r2SCAN gives GeOsSi (Cmce, no. 64) a volumetric mass density of 10.75 g/cm^3, an energy relative to competing phases of 72 meV atom⁻¹ and a cohesive energy of 5.72 eV atom⁻¹.

r2SCAN gives Cu3SiTi (P4/nmm, no. 129) a volumetric mass density of 6.91 g/cm^3, an energy relative to competing phases of 27 meV atom⁻¹, a cohesive energy of 4.52 eV atom⁻¹ and a total density of states (TDOS) at EF of 0.38 per eV per atom.